First-principles data

## Ge-doped tetragonal ZrO2 (P42/nmc) with 6.25% of the cation sites substituted, polar-phase (001) in-plane lattice, ε∥ = +3%, this phase in its lowest-energy epitaxial orientation, single quasirandom Zr30Ge2O64 supercell
r2SCAN results
remark: not checked against measurements; the tetragonal cell is distorted, and is tetragonal only on average
⟨ε∞⟩: 4.75

## P42/nmc tetragonal Hf0.5Zr0.5O2, Gd on 12.5% of cation sites, compensating O vacancies on 3.12% of O sites, polar-phase (111) in-plane lattice, ε∥ = -2%, this phase in its lowest-energy epitaxial orientation, single quasirandom Hf14Zr14Gd4O62 supercell
PBEsol results
remark: not checked against measurements; the tetragonal cell is distorted, and is tetragonal only on average; nearer to cubic than to tetragonal
⟨ε∞⟩: 5.26

## tetragonal (P42/nmc) ZrO2 with Zn on 3.12% of the cation sites and compensating vacancies on 1.56% of the O sites, clamped to the polar phase's (111) plane at 0% biaxial strain, in its own lowest orientation, one quasi-random Zr31ZnO63 cell
LDA results
remark: not checked against measurements
⟨ε∞⟩: 5.53

## t-ZrO2 (space group P42/nmc) co-doped with 6.25% Ga and 6.25% Sc on cation sites plus 3.12% compensating V_O per O site, stress-free, Zr28Ga2Sc2O62 SQS supercell, one configuration
PBEsol results
remark: not checked against measurements
⟨ε∞⟩: 5.46

## Y,Sc-codoped polar orthorhombic (Pca2_1) Hf0.5Zr0.5O2 with Y on 3.12% and Sc on 3.12% of the cation sites and compensating vacancies on 1.56% of the O sites, stress-free, Hf15Zr15YScO63 SQS supercell, one configuration
r2SCAN results
remark: not checked against measurements
⟨ε∞⟩: 4.81

## Al,Ce-codoped polar orthorhombic (Pca2_1) HfO2 with Al on 6.25% and Ce on 3.12% of the cation sites and compensating vacancies on 1.56% of the O sites, stress-free, Hf29Al2CeO63 SQS supercell, one configuration
r2SCAN results
remark: not checked against measurements
⟨ε∞⟩: 4.71

## tetragonal (P42/nmc) ZrO2 with Yb on 6.25% of the cation sites and compensating vacancies on 1.56% of the O sites, stress-free, one quasi-random Zr30Yb2O63 cell
HSE06 results
remark: not checked against measurements
⟨ε∞⟩: 4.68

## tetragonal (P42/nmc) Hf0.5Zr0.5O2, clamped to the polar phase's (111) plane at 0% biaxial strain, in its own lowest orientation, one quasi-random Hf16Zr16O64 cell
PBEsol results
remark: not checked against measurements
⟨ε∞⟩: 5.38

## P42/nmc tetragonal ZrO2, Ca on 3.12% of cation sites, compensating O vacancies on 1.56% of O sites, polar-phase (111) in-plane lattice, ε∥ = +2%, this phase in its lowest-energy epitaxial orientation, single quasirandom Zr31CaO63 supercell
LDA results
remark: not checked against measurements; the tetragonal cell is distorted, and is tetragonal only on average
⟨ε∞⟩: 5.45

## polar Pca2₁ ZrO2 with cation-site Y and anion-site F fractions of 6.25% and 3.12% respectively, stress-free, Zr30Y2O62F2 SQS supercell, one configuration
LDA results
remark: not checked against measurements
⟨ε∞⟩: 5.35

## HfO2 in the polar orthorhombic Pca2_1 structure with V replacing 12.5% of the cations and 3.12% of the cation sites left empty for charge compensation, stress-free, Hf27V4O64 SQS supercell, one configuration
r²SCAN+rVV10 results
remark: not checked against measurements
⟨ε∞⟩: 5.04

## polar orthorhombic (Pca21) HfO2 with Pb on 3.12% of the cation sites and compensating vacancies on 1.56% of the O sites, stress-free, one quasi-random Hf31PbO63 cell
r²SCAN+rVV10 results
remark: not checked against measurements
⟨ε∞⟩: 4.80